Relaxed structures from a DFT study of VSi2 (P6222); C40 structure, in shear on (0001) along [01-10]

They can include metastable forms, forms that only their symmetry keeps from distorting, and reference structures, such as a clean host or a free molecule. Many lattices were held, and may come from another functional.

The crystal (VSi2), relaxed in r2SCAN with its shear strain held at 1.4% and its other strains free:
{"group": "C2", "cell": {"a": 7.848, "b": 4.531, "c": 6.325, "beta": 90.8}, "sites": [["Si", "4c", 0.0805, 0.243, 0.8333], ["Si", "4c", 0.0821, 0.7553, 0.1667], ["Si", "4c", 0.1626, 0.0017, 0.5], ["V", "2b", 0, 0.5017, 0.5], ["V", "4c", 0.2492, 0.7492, 0.8333]]}

The crystal (VSi2), relaxed in r2SCAN with its shear strain held at 3.5% and its other strains free:
{"group": "C2", "cell": {"a": 7.847, "b": 4.53, "c": 6.332, "beta": 92.0}, "sites": [["Si", "4c", 0.0792, 0.2417, 0.8333], ["Si", "4c", 0.0835, 0.7538, 0.1667], ["Si", "4c", 0.1626, 0.0043, 0.5001], ["V", "2b", 0, 0.5041, 0.5], ["V", "4c", 0.248, 0.7481, 0.8333]]}

The crystal (VSi2), relaxed in r2SCAN with its shear strain held at 7% and its other strains free:
{"group": "C2", "cell": {"a": 7.843, "b": 4.527, "c": 6.353, "beta": 94.0}, "sites": [["Si", "4c", 0.0772, 0.2398, 0.8333], ["Si", "4c", 0.0859, 0.7513, 0.1669], ["Si", "4c", 0.1628, 0.0086, 0.5001], ["V", "2b", 0, 0.5083, 0.5], ["V", "4c", 0.246, 0.7462, 0.8331]]}

The crystal (VSi2), relaxed in r2SCAN with its shear strain held at 10.5% and its other strains free:
{"group": "C2", "cell": {"a": 7.836, "b": 4.523, "c": 6.388, "beta": 95.97}, "sites": [["Si", "4c", 0.0756, 0.2384, 0.8332], ["Si", "4c", 0.0883, 0.7488, 0.1671], ["Si", "4c", 0.1632, 0.0124, 0.5002], ["V", "2b", 0, 0.5118, 0.5], ["V", "4c", 0.244, 0.7445, 0.8327]]}

The crystal (VSi2), relaxed in r2SCAN with its shear strain held at 14% and its other strains free:
{"group": "C2", "cell": {"a": 7.829, "b": 4.519, "c": 6.439, "beta": 97.9}, "sites": [["Si", "4c", 0.0741, 0.2374, 0.8329], ["Si", "4c", 0.0906, 0.7464, 0.1676], ["Si", "4c", 0.1636, 0.0157, 0.5004], ["V", "2b", 0, 0.5148, 0.5], ["V", "4c", 0.2421, 0.743, 0.8327]]}

The crystal (VSi2), relaxed in r2SCAN with its shear strain held at 17.5% and its other strains free:
{"group": "C2", "cell": {"a": 7.821, "b": 4.512, "c": 6.508, "beta": 99.79}, "sites": [["Si", "4c", 0.0727, 0.2367, 0.3326], ["Si", "4c", 0.0928, 0.7437, 0.6681], ["Si", "4c", 0.1644, 0.0191, 0.0005], ["V", "2a", 0, 0.518, 0], ["V", "4c", 0.2405, 0.7415, 0.3328]]}

The crystal (VSi2), relaxed in r2SCAN with its shear strain held at 24.5% and its other strains free:
{"group": "C2", "cell": {"a": 7.889, "b": 4.485, "c": 6.622, "beta": 103.53}, "sites": [["Si", "4c", 0.062, 0.2331, 0.8339], ["Si", "4c", 0.102, 0.7356, 0.1695], ["Si", "4c", 0.1688, 0.0311, 0.4999], ["V", "2b", 0, 0.5294, 0.5], ["V", "4c", 0.2277, 0.7355, 0.8393]]}

The crystal (VSi2), relaxed in r2SCAN with its shear strain held at 22.75% and its other strains free:
{"group": "C2", "cell": {"a": 7.829, "b": 4.494, "c": 6.623, "beta": 102.55}, "sites": [["Si", "4c", 0.0677, 0.235, 0.8327], ["Si", "4c", 0.0978, 0.7388, 0.1689], ["Si", "4c", 0.1665, 0.0253, 0.5008], ["V", "2b", 0, 0.5248, 0.5], ["V", "4c", 0.2344, 0.7384, 0.836]]}

The crystal (VSi2), relaxed in r2SCAN with its shear strain held at 21% and its other strains free:
{"group": "C2", "cell": {"a": 7.819, "b": 4.502, "c": 6.586, "beta": 101.63}, "sites": [["Si", "4c", 0.0702, 0.2358, 0.8325], ["Si", "4c", 0.0956, 0.7407, 0.1686], ["Si", "4c", 0.1655, 0.0228, 0.5007], ["V", "2b", 0, 0.5219, 0.5], ["V", "4c", 0.2374, 0.7398, 0.8342]]}

The crystal (VSi2), relaxed in PBEsol with its shear strain held at 1.4% and its other strains free:
{"group": "C2", "cell": {"a": 7.837, "b": 4.524, "c": 6.326, "beta": 90.8}, "sites": [["Si", "4c", 0.0808, 0.244, 0.8334], ["Si", "4c", 0.0825, 0.7543, 0.1667], ["Si", "4c", 0.1632, 0.0017, 0.5], ["V", "2b", 0, 0.5017, 0.5], ["V", "4c", 0.2491, 0.7492, 0.8333]]}

The crystal (VSi2), relaxed in PBEsol with its shear strain held at 3.5% and its other strains free:
{"group": "C2", "cell": {"a": 7.836, "b": 4.524, "c": 6.332, "beta": 92.0}, "sites": [["Si", "4c", 0.0794, 0.2426, 0.8333], ["Si", "4c", 0.0839, 0.7529, 0.1668], ["Si", "4c", 0.1633, 0.0044, 0.5001], ["V", "2b", 0, 0.5042, 0.5], ["V", "4c", 0.2479, 0.748, 0.8333]]}

The crystal (VSi2), relaxed in PBEsol with its shear strain held at 7% and its other strains free:
{"group": "C2", "cell": {"a": 7.834, "b": 4.522, "c": 6.352, "beta": 94.0}, "sites": [["Si", "4c", 0.0775, 0.2407, 0.8333], ["Si", "4c", 0.0862, 0.7504, 0.1669], ["Si", "4c", 0.1634, 0.0087, 0.5002], ["V", "2b", 0, 0.5082, 0.5], ["V", "4c", 0.2459, 0.7461, 0.8331]]}

The crystal (VSi2), relaxed in PBEsol with its shear strain held at 10.5% and its other strains free:
{"group": "C2", "cell": {"a": 7.831, "b": 4.518, "c": 6.386, "beta": 95.97}, "sites": [["Si", "4c", 0.0757, 0.2392, 0.8332], ["Si", "4c", 0.0886, 0.7479, 0.1672], ["Si", "4c", 0.1637, 0.0127, 0.5003], ["V", "2b", 0, 0.5121, 0.5], ["V", "4c", 0.244, 0.7441, 0.8327]]}

The crystal (VSi2), relaxed in PBEsol with its shear strain held at 14% and its other strains free:
{"group": "C2", "cell": {"a": 7.825, "b": 4.514, "c": 6.435, "beta": 97.91}, "sites": [["Si", "4c", 0.0741, 0.238, 0.833], ["Si", "4c", 0.091, 0.7455, 0.1676], ["Si", "4c", 0.1641, 0.0164, 0.5004], ["V", "2b", 0, 0.5151, 0.5], ["V", "4c", 0.2421, 0.7426, 0.8327]]}

The crystal (VSi2), relaxed in PBEsol with its shear strain held at 17.5% and its other strains free:
{"group": "C2", "cell": {"a": 7.821, "b": 4.508, "c": 6.501, "beta": 99.8}, "sites": [["Si", "4c", 0.0724, 0.2373, 0.8328], ["Si", "4c", 0.0931, 0.743, 0.1681], ["Si", "4c", 0.1648, 0.0196, 0.5005], ["V", "2b", 0, 0.5181, 0.5], ["V", "4c", 0.2401, 0.741, 0.8328]]}

The crystal (VSi2), relaxed in PBEsol with its shear strain held at 24.5% and its other strains free:
{"group": "C2", "cell": {"a": 7.907, "b": 4.484, "c": 6.601, "beta": 103.58}, "sites": [["Si", "4c", 0.0616, 0.2336, 0.834], ["Si", "4c", 0.1025, 0.7348, 0.1693], ["Si", "4c", 0.1693, 0.0319, 0.4998], ["V", "2b", 0, 0.5297, 0.5], ["V", "4c", 0.227, 0.7348, 0.8394]]}

The crystal (VSi2), relaxed in PBEsol with its shear strain held at 22.75% and its other strains free:
{"group": "C2", "cell": {"a": 7.846, "b": 4.492, "c": 6.603, "beta": 102.59}, "sites": [["Si", "4c", 0.0667, 0.2354, 0.3331], ["Si", "4c", 0.0985, 0.7381, 0.6687], ["Si", "4c", 0.1671, 0.0263, 0.0006], ["V", "2a", 0, 0.5255, 0], ["V", "4c", 0.2331, 0.7374, 0.3364]]}

The crystal (VSi2), relaxed in PBEsol with its shear strain held at 21% and its other strains free:
{"group": "C2", "cell": {"a": 7.828, "b": 4.499, "c": 6.573, "beta": 101.66}, "sites": [["Si", "4c", 0.0696, 0.2364, 0.8328], ["Si", "4c", 0.096, 0.7401, 0.1685], ["Si", "4c", 0.166, 0.0233, 0.5006], ["V", "2b", 0, 0.5223, 0.5], ["V", "4c", 0.2366, 0.739, 0.8344]]}

The crystal (VSi2), relaxed in RPBE with its shear strain held at 1.4% and its other strains free:
{"group": "C2", "cell": {"a": 7.948, "b": 4.588, "c": 6.398, "beta": 90.8}, "sites": [["Si", "4c", 0.0805, 0.2431, 0.8334], ["Si", "4c", 0.0821, 0.7553, 0.1667], ["Si", "4c", 0.1626, 0.0016, 0.5001], ["V", "2b", 0, 0.5017, 0.5], ["V", "4c", 0.2492, 0.7492, 0.8333]]}

The crystal (VSi2), relaxed in RPBE with its shear strain held at 3.5% and its other strains free:
{"group": "C2", "cell": {"a": 7.947, "b": 4.588, "c": 6.405, "beta": 92.0}, "sites": [["Si", "4c", 0.0792, 0.2418, 0.8334], ["Si", "4c", 0.0835, 0.7539, 0.1668], ["Si", "4c", 0.1627, 0.0042, 0.5001], ["V", "2b", 0, 0.5041, 0.5], ["V", "4c", 0.248, 0.7481, 0.8333]]}

The crystal (VSi2), relaxed in RPBE with its shear strain held at 7% and its other strains free:
{"group": "C2", "cell": {"a": 7.944, "b": 4.585, "c": 6.427, "beta": 94.0}, "sites": [["Si", "4c", 0.0773, 0.24, 0.8333], ["Si", "4c", 0.0858, 0.7514, 0.1669], ["Si", "4c", 0.1629, 0.0083, 0.5002], ["V", "2b", 0, 0.508, 0.5], ["V", "4c", 0.2461, 0.7463, 0.8331]]}

The crystal (VSi2), relaxed in RPBE with its shear strain held at 10.5% and its other strains free:
{"group": "C2", "cell": {"a": 7.941, "b": 4.581, "c": 6.462, "beta": 95.97}, "sites": [["Si", "4c", 0.0757, 0.2387, 0.8332], ["Si", "4c", 0.088, 0.749, 0.1672], ["Si", "4c", 0.1632, 0.012, 0.5003], ["V", "2b", 0, 0.5116, 0.5], ["V", "4c", 0.2441, 0.7444, 0.8329]]}

The crystal (VSi2), relaxed in RPBE with its shear strain held at 14% and its other strains free:
{"group": "C2", "cell": {"a": 7.936, "b": 4.577, "c": 6.513, "beta": 97.9}, "sites": [["Si", "4c", 0.0744, 0.2377, 0.833], ["Si", "4c", 0.0901, 0.7466, 0.1676], ["Si", "4c", 0.1637, 0.0155, 0.5005], ["V", "2b", 0, 0.5151, 0.5], ["V", "4c", 0.2424, 0.7426, 0.8327]]}

The crystal (VSi2), relaxed in RPBE with its shear strain held at 17.5% and its other strains free:
{"group": "C2", "cell": {"a": 7.932, "b": 4.571, "c": 6.582, "beta": 99.79}, "sites": [["Si", "4c", 0.073, 0.2372, 0.8327], ["Si", "4c", 0.0923, 0.7443, 0.1683], ["Si", "4c", 0.1643, 0.0184, 0.5006], ["V", "2b", 0, 0.5174, 0.5], ["V", "4c", 0.2405, 0.7414, 0.8327]]}

The crystal (VSi2), relaxed in RPBE with its shear strain held at 24.5% and its other strains free:
{"group": "C2", "cell": {"a": 8.029, "b": 4.542, "c": 6.69, "beta": 103.55}, "sites": [["Si", "4c", 0.0614, 0.2334, 0.834], ["Si", "4c", 0.1014, 0.7365, 0.1698], ["Si", "4c", 0.1694, 0.0305, 0.5], ["V", "2b", 0, 0.5276, 0.5], ["V", "4c", 0.2272, 0.7358, 0.8407]]}

The crystal (VSi2), relaxed in RPBE with its shear strain held at 22.75% and its other strains free:
{"group": "C2", "cell": {"a": 7.958, "b": 4.551, "c": 6.694, "beta": 102.56}, "sites": [["Si", "4c", 0.067, 0.2353, 0.333], ["Si", "4c", 0.0973, 0.7395, 0.669], ["Si", "4c", 0.167, 0.0249, 0.0006], ["V", "2a", 0, 0.5238, 0], ["V", "4c", 0.2336, 0.7384, 0.3369]]}

The crystal (VSi2), relaxed in RPBE with its shear strain held at 21% and its other strains free:
{"group": "C2", "cell": {"a": 7.939, "b": 4.56, "c": 6.66, "beta": 101.64}, "sites": [["Si", "4c", 0.0701, 0.2363, 0.8326], ["Si", "4c", 0.095, 0.7413, 0.1688], ["Si", "4c", 0.1657, 0.0222, 0.5007], ["V", "2b", 0, 0.5212, 0.5], ["V", "4c", 0.2372, 0.7397, 0.8346]]}
